First-principles data

compound; symmetry; case; theory; distance between the film's outermost nuclei other than H [Å]; shortest distance between two atoms other than H [Å]
2H-SiGe(10-10) surface; -; 10.1 Å film, hydrogen-capped; DFT (PBEsol); 7.803; 2.382
SnSiGe2; P3m1; (11-20) surface, 8.2 Å film, hydrogen-capped; DFT (PBEsol); 6.414; 2.402
R8 Ge(11-20) surface; -; 6.2 Å film, hydrogen-capped; DFT (PBEsol); 4.901; 2.424
Si3GeSn2; I-4m2; (100) surface, 6.2 Å film, hydrogen-capped; DFT (PBEsol); 4.173; 2.387
lonsdaleite-type Sn(10-10) surface; -; 8.0 Å film, hydrogen-capped; DFT (PBEsol); 5.208; 2.808
SnGeSi4; Imm2; (010) surface, 4.0 Å film, hydrogen-capped; DFT (PBE); 2.112; 2.348
diamond (C); -; (1 1 1)-oriented surface, 18.5 Å film, hydrogen-capped; DFT (PBEsol); 16.90; 1.531
SiSn(1 0 0) surface; #44; 4.2 Å film, hydrogen-capped; r2SCAN meta-GGA; 2.421; 2.332